Ca[B(OH)4]2·2H2O [P2/c]
functional: derived from the RPA on the volume (on r2SCAN's orbitals)
density by the RPA: 1.898 g/cm³
measured: density = 1.88 g/cm³ (hexahydroborite)

InSbO4·H2O [P-1]
functional: derived from the RPA on the volume (on r2SCAN's orbitals)
density by the RPA: 4.859 g/cm³

wolframite-type magnesium tungsten oxide
functional: derived from the RPA on the volume (on r2SCAN's orbitals)
density by the RPA: 6.91 g/cm³
measured: density = 6.89 g/cm³

Ca3InB3O9 [R-3]
functional: derived from the RPA on the volume (on r2SCAN's orbitals)
density by the RPA: 3.70 g/cm³

CuYSi [P6_3/mmc]
functional: derived from the RPA on the volume (on r2SCAN's orbitals)
density by the RPA: 5.44 g/cm³

NiNbH3 [Cmcm]
functional: derived from the RPA on the volume (on r2SCAN's orbitals)
density by the RPA: 7.14 g/cm³

kotoite-type magnesium orthoborate
functional: derived from the RPA on the volume (on r2SCAN's orbitals)
density by the RPA: 3.103 g/cm³
measured: density = 3.1 g/cm³ (kotoite)

CuNi9V2 [P4/mmm]
functional: derived from the RPA on the volume (on r2SCAN's orbitals)
density by the RPA: 8.54 g/cm³

Tc2Ge [I4/mmm]
functional: derived from the RPA on the volume (on r2SCAN's orbitals)
density by the RPA: 10.65 g/cm³

Mg2Al2SiO9H4 [P2_1]
functional: derived from the RPA on the volume (on r2SCAN's orbitals)
density by the RPA: 2.694 g/cm³
measured: Mg2Al2SiO9H4 (amesite): density = 2.77 g/cm³